Formula & Space group & System & Theory & Remark & Result & expt. \\
\hline
MnFeNi$_2$ & P4/mmm & - & PBEsol & - & magnetic moment per atom 1.9 μB per atom & - \\
molybdenum (Mo) & - & - & r2SCAN & - & unit-cell edge length a 3.151 Å; density 10.18 g/cm^3; mean NN distance 2.729 Å; minimum interatomic distance 2.729 Å & a = 3.147 Å (bcc, high-purity compact metal), density 10.2 g/cm³ (bc cubic, 293 K) \\
TaNbTe$_8$ & P422 & - & PBE & - & bulk modulus B 33 GPa & - \\
Ga$_2$Al$_2$SiO$_8$ (001) & C2/m & 22.4 Å thick film & PBEsol & - & mean NN distance 1.782 Å; z$_{max}$ − z$_{min}$ of the slab's atomic positions 21.70 Å; minimum interatomic distance 1.729 Å & - \\
Ga$_2$CS (11-20) & R3m & 3.5 Å thick film & PBE & - & E$_{surf}$ 0.7 J/m² & - \\
GeSiO$_4$ (100) & Pmn2$_1$ & 5.6 Å thick film & PBEsol & - & computed VBM–CBM gap 2.8 eV & - \\
AuCu3Sn4 & C2/m & (010) surface, 10.5 Å film & r2SCAN & - & vacuum work function 4.4 eV & - \\
GaAl$_3$N$_4$ (100) & Pmn2$_1$ & 4.7 Å thick film & PBEsol & - & EA 3.6 eV & - \\
Sc$_2$TaNbO$_8$ & I-4 & - & PBE & - & V/N 11 Å^3/atom & - \\
TaNbS$_4$ & P2/m & 2D sheet, 1 ML & optB88-vdW & - & density of electronic states g(E) within roughly 0.2 eV on either side of the Fermi level 0.515 states/eV per atom & - \\
hcp copper (0001) & P6$_3$/mmc & 19.1 Å thick film & revPBE & - & vacuum work function 4.7 eV & Cu (phase not stated): work function 4.65 eV (polycrystal or average over low-index faces) \\
Sc2In & P63/mmc & (10-10) surface, 4.3 Å film & PBEsol & - & vacuum work function 3.6 eV & - \\
Al$_2$In$_4$As$_5$P & P1 & - & PBE & - & V/N 27 Å^3/atom & - \\
B3N2P & Imm2 & (100) surface, 8.3 Å film & PBE & - & VBM depth below vacuum 5.9 eV & - \\
CoNiBr$_4$ & C2/m & 2D sheet, 2 layers thick & PBEsol & doubtful: so small a gap may close between the k-points & computed VBM–CBM gap 0.0 eV & - \\
SnGeSi$_{14}$ & Amm2 & - & PBE & - & V/N 21 Å^3/atom & - \\